{"compound": "K2SeI4", "space_group": "#139", "method": "r²SCAN", "E_f [eV/atom]": -1.09}
{"compound": "H5NCl2", "space_group": "#44", "system": "P = 8 GPa", "method": "DD-r2SCANH", "theoretical smallest valence-to-conduction band gap at the same k-point [eV]": 9.600}
{"compound": "Ti2CO", "space_group": "#141", "method": "SevenNet-0 (machine-learned potential)", "stiffness matrix element C44 [GPa]": 79.86, "Poisson's ratio (Voigt–Reuss–Hill average)": 0.243, "isotropic aggregate VP [km s⁻¹]": 7.896, "transverse acoustic velocity vT in polycrystalline form [km s⁻¹]": 4.601, "ΘD (elastic) [K]": 706.6}
{"compound": "HfScRh2Cu2Si4", "space_group": "C222", "method": "PET-MAD-S 1.6 (machine-learned potential)", "transverse acoustic velocity vT in polycrystalline form [km s⁻¹]": 2.832, "ΘD (elastic) [K]": 386.3}
{"compound": "α-tin selenide", "system": "+4.5% [010]/[100] shear strain", "method": "r2SCANh", "theoretical bandgap [eV]": 1.25, "measured": "unstrained SnSe (orthorhombic, Pnma): band gap 0.9 eV"}
{"compound": "Al4Ga2P5As", "space_group": "#156", "method": "r²SCAN", "electron effective mass [m_e]": 0.35}
{"compound": "Ga6ScMg", "space_group": "#123", "method": "MACE-MPA-0 (machine-learned potential)", "remark": "without LO-TO splitting", "highest Γ-point phonon frequency [cm^-1]": 227}
{"compound": "alpha-SnS", "space_group": "Pnma", "system": "+2.4% biaxial strain in the (010) plane, other dimensions held", "method": "r²SCAN", "min. optical phonon freq. at Γ (imag. as negative) [cm^-1]": 33.64}
{"compound": "wolframite-type ScTaO4", "space_group": "P2/c", "system": "+2% uniaxial strain along [100]", "method": "r²SCAN", "static dielectric constant κ": 22.6}
{"compound": "TiHfSe2Te2", "space_group": "#156", "system": "using the HfZrSe2Te2 cell parameters", "method": "r2SCAN+rVV10", "average nearest-neighbor distance [Å]": 2.706, "mean bond length between the Ti site and its 6 nearest neighbours [Å]": 2.710}
{"compound": "Al3PAsSb", "space_group": "#8", "method": "evGW0@r2SCAN", "theoretical smallest valence-to-conduction band gap at the same k-point [eV]": 1.711}
{"compound": "Al4InSb5", "space_group": "#8", "method": "GGA-PBEsol", "isotropic aggregate VP [km s⁻¹]": 4.375, "transverse acoustic velocity vT in polycrystalline form [km s⁻¹]": 2.436, "ΘD (elastic) [K]": 259.5}